First-principles data

Compound, Symmetry, System, Method, Remark, Result
gallium phosphide (GaP), P3m1, "substitutional O on the P site (OP), site fraction 1/18", DFT-PBE, doubtful, net spin moment of the cell 0.230 μB; largest spin moment on one atom 0.014 μB
Al3Ga2P2As3, Cm, -, DFT-PBE, -, theoretical band gap 1.44 eV